Simulation summary

Task: estimate the PBEsol result for MnCoFe6Ni16 (Cmmm).
Answer: alloy formation enthalpy from the Fmmm parent compounds MnFe3Ni8 and CoFe3Ni8 -0.107 meV atom⁻¹, Poisson's ratio (Voigt–Reuss–Hill average) 0.289, aggregate compressional wave velocity VP 6.308 km/s, aggregate shear-wave velocity VS 3.436 km/s and Debye characteristic temperature from elastic data 518.2 K